DFT results

Compound, Symmetry, Theory, r2SCAN E_g w/o SOC [eV]
K5HF4, "R-3m, No. 166", DFT-r2SCAN, 3.89
Li2CeSe3, "C2/m, No. 12", DFT-r2SCAN, 1.09
LaTa2O5N, "Pc, No. 7", DFT-r2SCAN, 2.73
Na5Br4Cl, "Immm, No. 71", DFT-r2SCAN, 5.10